Formula; Theory; Remark; Result
amorphous Hf0.69Lu0.24Zr0.07O1.88; r²SCAN+rVV10; a learned potential made the glass; "harmonic heat capacity (500 K) 0.321 J/(g K); harmonic heat capacity (600 K) 0.331 J/(g K)"
amorphous Ga45Sn35Zn20 oxide; r²SCAN+rVV10; a learned potential made the glass; "harmonic heat capacity (100 K) 0.184 J/(g K); harmonic heat capacity (150 K) 0.274 J/(g K); harmonic heat capacity (200 K) 0.345 J/(g K); harmonic heat capacity (250 K) 0.398 J/(g K); harmonic heat capacity (300 K) 0.437 J/(g K); harmonic heat capacity (400 K) 0.487 J/(g K)"
amorphous Nb0.78Si0.15Ti0.07O2.39; r²SCAN+rVV10; "a learned potential made the glass; the cells have voids"; "harmonic heat capacity (100 K) 0.211 J/(g K); harmonic heat capacity (150 K) 0.318 J/(g K); harmonic heat capacity (200 K) 0.402 J/(g K); harmonic heat capacity (250 K) 0.465 J/(g K); harmonic heat capacity (300 K) 0.514 J/(g K); harmonic heat capacity (400 K) 0.580 J/(g K)"
amorphous Al0.85W0.15O1.72; r²SCAN+rVV10; a learned potential made the glass; "harmonic heat capacity (100 K) 0.184 J/(g K); harmonic heat capacity (150 K) 0.307 J/(g K); harmonic heat capacity (200 K) 0.414 J/(g K); harmonic heat capacity (250 K) 0.502 J/(g K); harmonic heat capacity (300 K) 0.572 J/(g K); harmonic heat capacity (400 K) 0.668 J/(g K)"
ZnO-SnO2-WO3 glass (molar ratio 56:34:10); r²SCAN+rVV10; a learned potential made the glass; "harmonic heat capacity (500 K) 0.474 J/(g K); harmonic heat capacity (600 K) 0.489 J/(g K)"
amorphous Nb0.67W0.24Si0.09O2.57; r²SCAN+rVV10; "a learned potential made the glass; the cells have voids"; "harmonic heat capacity (100 K) 0.186 J/(g K); harmonic heat capacity (150 K) 0.272 J/(g K); harmonic heat capacity (200 K) 0.339 J/(g K); harmonic heat capacity (250 K) 0.389 J/(g K); harmonic heat capacity (300 K) 0.428 J/(g K); harmonic heat capacity (400 K) 0.481 J/(g K)"
amorphous Sn0.08Sb0.27Se0.65; r²SCAN+rVV10; a learned potential made the glass; "harmonic heat capacity (500 K) 0.263 J/(g K); harmonic heat capacity (600 K) 0.264 J/(g K)"
amorphous Ni0.84P0.16; DFT-r2SCAN; a learned potential made the glass; "harmonic heat capacity (100 K) 0.242 J/(g K); harmonic heat capacity (150 K) 0.328 J/(g K); harmonic heat capacity (200 K) 0.375 J/(g K); harmonic heat capacity (250 K) 0.401 J/(g K); harmonic heat capacity (300 K) 0.417 J/(g K); harmonic heat capacity (400 K) 0.435 J/(g K)"